- Ba3AgBiO6 (R-3c): r²SCAN per-atom electron population of the occupied Bi(6p) states 1.2, Bi 6p-band center vs. VBM (occupied states) -3.89 eV, per-atom electron population of the occupied O(2p) states 5.2, O 2p-band center vs. VBM (occupied states) -1.90 eV
- Cr1 In3 Ti4 (P4/mmm): r²SCAN bare plasma frequency ωpl 3.09 eV, r.m.s. Fermi speed 3.42 ×10⁵ m/s, ρ0λ product 18.5 ×10⁻¹⁶ Ω m², smallest intraband plasma frequency 1.72 eV, maximum plasma frequency 3.59 eV, ρλ product along the best axis 14.1 ×10⁻¹⁶ Ω m²
- Ag1 O6 Pu1 Rh1 (C2/c): r²SCAN shortest Pu–O distance 1.96 Å, shortest Rh–O distance 1.98 Å, shortest Ag–O distance 2.18 Å
- Ca1 Ir1 Pt1 Si2 (I-4m2): r²SCAN C11 253 GPa, C12 104 GPa, C13 99.7 GPa, C33 234 GPa, C44 89.7 GPa, C66 115 GPa
- Co1 Cu1 F5 (C2/c): r2SCAN+U Co quadrupolar coupling magnitude 213 MHz, highest NQR transition frequency for Co 45.6 MHz
- Br5 Cl1 Ti1 Tl2 (I4mm): r2SCAN+rVV10 per-atom electron population of the occupied Cl(3p) states 5.4, Cl 3p-band center vs. VBM (occupied states) -2.34 eV
- LaYAs2 (R-3m): r2SCAN+rVV10 bare plasma frequency ωpl 1.05 eV, r.m.s. Fermi speed 4.27 ×10⁵ m/s, ρ0λ product 198 ×10⁻¹⁶ Ω m², smallest intraband plasma frequency 1.05 eV, maximum plasma frequency 1.06 eV, ρλ product along the best axis 197 ×10⁻¹⁶ Ω m²
- NaInTaCl6 (P-31c): r2SCAN+rVV10 Vzz(Na) 0.28 ×10²¹ V/m², asymmetry parameter of the electric field gradient at Na 0.25, Na quadrupolar coupling magnitude 0.706 MHz, highest NQR transition frequency for Na 0.357 MHz, Vzz(In) -1.25 ×10²¹ V/m², asymmetry parameter of the electric field gradient at In 0.74